{"formula": "MnCo5Al4", "sg": "P4/mmm", "case": "neutral Al vacancy (site 2 of 2), 40-atom cell, from the pure elements", "xc": "r2SCAN meta-GGA", "formation energy [eV]": 4.10}
{"formula": "KRh2As2", "sg": "I4/mmm", "xc": "PET-OMat-S (machine-learned potential)", "formation energy [eV/atom]": -0.61}
{"formula": "CaCrP2O7", "sg": "P-1", "xc": "r2SCAN meta-GGA", "remark": "not the ground state", "lattice constant a [Å]": 6.212, "lattice constant b [Å]": 6.461, "lattice constant c [Å]": 7.108}
{"formula": "AgAu2Sn", "sg": "Cmc21", "xc": "r2SCAN+SOC", "density of states within about 0.4 eV of the Fermi level [states/eV per atom]": 0.355}
{"formula": "Zr2CuSi4", "sg": "Cmcm", "case": "(001) facet, 5.5 Å film", "xc": "r2SCAN meta-GGA", "density of states within about 0.2 eV of the Fermi level [states/eV per atom]": 0.521}
{"formula": "HfTi2N3", "sg": "P4/nmm", "case": "C incorporated on the N sublattice (next to 6 Ti), 1 in 24", "xc": "OFR2", "density of states within about 0.4 eV of the Fermi level [states/eV per atom]": 0.382}
{"formula": "Sr4Nb3O10", "sg": "I4/mmm", "case": "Y substituting for Sr (9-fold site), 1 in 8", "xc": "r2SCAN meta-GGA", "remark": "doubtful: the cell, or its vacuum, may be too small for this result", "mean distance from the doped site to its 9 nearest neighbours [Å]": 2.652}
{"formula": "Co2PtNi8", "sg": "C2/m", "case": "(001) surface, 5.4 Å film", "xc": "PBEsol+DMFT", "largest lasting moment of a d shell in the paramagnet [μB]": 1.725, "largest instantaneous moment of a d shell [μB]": 1.911, "mass enhancement of the quasiparticles": 3.899}
{"formula": "ordered Sn0.125Ge0.6875Si0.1875", "sg": "Pm", "case": "neutral Si on the Ge site (site 5 of 11), 32-atom cell, from the pure elements", "xc": "DFT-LDA", "formation energy [eV]": 0.12}
{"formula": "Sc4Rh2CoPd", "sg": "R-3m", "case": "(10-10) facet, 5.2 Å film", "xc": "HISS", "work function [eV]": 3.43}
{"formula": "Cd2SnSeS3", "sg": "P1", "xc": "r2SCAN meta-GGA", "electron effective mass [m_e]": 0.20}
{"formula": "Mn5Fe", "case": "slab model of the (010) surface, about 11 Å thick, with Cr for the outermost Mn", "xc": "DFT-LDA", "remark": "doubtful", "magnetic moment [μB/atom]": 0.03}
{"formula": "Ni2AgIn", "sg": "P-3m1", "case": "(10-10) facet, 5.8 Å film", "xc": "r2SCAN meta-GGA", "theoretical band gap [eV]": 0.00}
{"formula": "HfNb6AlC4", "sg": "P-6m2", "case": "neutral vacancy on the Nb sublattice (site 3 of 3), 48-atom cell", "xc": "r2SCAN-L", "density of states within about 0.4 eV of the Fermi level [states/eV per atom]": 0.499}
{"formula": "Pt3Ge2", "sg": "Cmcm", "xc": "r2SCAN+SOC", "density of states within about 0.4 eV of the Fermi level [states/eV per atom]": 0.387}
{"formula": "Ca8BiSb5", "sg": "I-4", "case": "neutral Bi on the Ca site (site 2 of 2), 28-atom cell", "xc": "r2SCAN+SOC", "density of states within about 0.4 eV of the Fermi level [states/eV per atom]": 0.475}
{"formula": "LaYAgAl", "sg": "F-43m", "case": "(110) facet, 10.4 Å film", "xc": "DFT-LDA", "density of states within about 0.2 eV of the Fermi level [states/eV per atom]": 1.043}
{"formula": "Ca2RuZn6", "sg": "P-3m1", "case": "(0001) facet, 5.8 Å film", "xc": "HISS", "remark": "doubtful: it includes the strain energy of another functional's geometry", "surface energy [J/m2]": 0.79}
{"formula": "hexagonal MoP", "case": "F incorporated on the P sublattice, 5.56% F", "xc": "HSEsol", "density of states within about 0.4 eV of the Fermi level [states/eV per atom]": 0.320}
{"formula": "hexagonal LaH3O3", "case": "(0001) facet, 5.7 Å film", "xc": "DFT (PBEsol)", "electron affinity [eV]": 1.53}
{"formula": "MoO2", "case": "slab model of the (111) surface, about 8 Å thick, with S for the outermost O", "xc": "DFT (PBEsol)", "work function [eV]": 5.52}
{"formula": "Sr2CdTeO6", "sg": "C2/m", "case": "(010) facet, 11.5 Å film", "xc": "HSE06 hybrid DFT", "ionization potential [eV]": 7.09}
{"formula": "Ca2AgGaN", "sg": "P21/m", "case": "(010) surface, 5.4 Å film", "xc": "r2SCAN+SOC", "remark": "doubtful: it includes the strain energy of another functional's geometry", "surface energy [J/m2]": 1.02}
{"formula": "K2TeI4", "sg": "I4/mmm", "xc": "DFT (PBEsol)", "static dielectric constant": 8.7}
{"formula": "6H-BaTiO3", "case": "Zr incorporated on the Ti sublattice (site 1 of 2), 1 in 6", "xc": "HSE06 hybrid DFT", "remark": "doubtful: it includes the strain energy of another functional's geometry", "substitution energy [eV]": -0.94}
{"formula": "In2MnTeO8", "sg": "Cmmm", "xc": "LDA+U", "largest spin moment on one atom [μB]": 3.031}
{"formula": "Th3P4-type Zr3N4", "lab value": "band gap = 1.6 eV (cubic (c-Zr3N4))", "xc": "DD-r2SCANH", "theoretical widest gap near the Fermi level [eV]": 1.537, "theoretical gap between filled and empty levels [eV]": 1.537}
{"formula": "ordered Ga0.5Al0.5Bi", "sg": "R3m", "case": "(11-20) facet, 9.0 Å film", "xc": "HSE06 hybrid DFT", "theoretical band gap [eV]": 0.89}
{"formula": "SiS2", "sg": "P42/nmc", "xc": "r2SCAN+D3(BJ)", "electron effective mass [m_e]": 0.39}
{"formula": "Y4ZrSi3", "sg": "P-31m", "case": "vanadium incorporated on the Zr sublattice, 1 in 4", "xc": "rVV10", "density of states within about 0.4 eV of the Fermi level [states/eV per atom]": 0.748, "spin polarisation near the Fermi level [%]": -3.90, "net spin moment of the cell [μB]": 1.183, "largest spin moment on one atom [μB]": 1.289}
{"formula": "CaPb3Cu4As4F4", "sg": "I4mm", "xc": "DFT-LDA", "density of states within about 0.4 eV of the Fermi level [states/eV per atom]": 0.356}
{"formula": "rock-salt GaN", "sg": "Fm-3m", "case": "(110) facet, 13.4 Å film", "lab value": "GaN (P63mc): ionisation energy = 7.5 eV (p-type; sum of electron affinity and band gap)", "xc": "EV93", "ionization potential [eV]": 4.14}